Formula  System  Method  Remark  Zn 2p3/2 CLS relative to the substrate component [eV]
hydroxylated wurtzite ZnO(0001), with 5.6 bridging OH per nm²  surface Zn atom (bonded to 3 O, and to O of the adsorbate; 1.4 Å below the adsorbate-free surface's top heavy atom) beside the adsorbed product of the step O-GaEt2* + H2O → O-GaEt(OH)* + C2H6 (earlier: GaEt3 binds at O-H and loses Et as C2H6), coverage 0.92 per nm²  PBEsol ΔSCF on r2SCAN+rVV10 geometries  its lab check passed, but had no case like this; the slab has an unscreened polarization field; the slab's own field lowers the top's lines by roughly 0.2 eV against the substrate's; the product may have lower forms  -0.10
pristine surface of amorphous InGaZnO4  surface Zn atom (bonded to 3 O, and to C of the adsorbate; 0.9 Å below the adsorbate-free surface's top heavy atom) beside intact adsorbed GaEt3, coverage 0.86 per nm²  HSE06 ΔSCF on r2SCAN+rVV10 geometries  its lab check passed, but had no case like this; one small patch, and a learned potential made the glass; partly dissociated, with a bond stretched by over 18%; at best metastable, as a reacted form is lower  0.46